Calculated properties

- MoRuCo (No. 194): RPA@r2SCAN energy of formation 0.06 eV/atom
- HgPbF6 (No. 148): HSE (remark: doubtful: it relaxed to a cell whose proportions differ from the given one's by over 8%) energy of formation -1.79 eV/atom
- MgTiAg4 (No. 65): HSE energy of formation -0.03 eV/atom
- NaAlSiTe4 (No. 82): SevenNet-l3i5 (machine-learned potential) energy of formation -0.42 eV/atom
- Cu2Se3 (No. 63): vdW-DF-cx (remark: doubtful: it includes the strain energy of another functional's geometry) energy of formation 0.11 eV/atom
- MoAu5 (No. 10): r²SCAN (remark: doubtful: it includes the strain energy of another functional's geometry) energy of formation 0.24 eV/atom
- SnGe3Pb6 (No. 160): GGA-PBEsol energy of formation 0.31 eV/atom
- Sn3Pb2Si (No. 156): HSE (remark: doubtful: it includes the strain energy of another functional's geometry) energy of formation 0.22 eV/atom
- ZnGaAlO4 (I-4): r²SCAN energy of formation -2.34 eV/atom
- C18H12N4 (No. 2): rVV10 energy of formation 0.02 eV/atom
- Cu4Ag (No. 87): SOGGA energy of formation 0.07 eV/atom
- Zr3Pt4Sb4 (No. 121): r2SCAN+D3(BJ) energy of formation -1.01 eV/atom
- Zr2I5Br (No. 38): vdW-DF3-opt2 energy of formation -1.37 eV/atom
- AuSnSb (No. 198): MS1 (remark: doubtful: it includes the strain energy of another functional's geometry) energy of formation -0.22 eV/atom
- Ca2PbI6 (No. 162): PBEsol+D3(BJ) energy of formation -1.85 eV/atom
- Ca2MgNi4Al3 (No. 115): r²SCAN energy of formation -0.33 eV/atom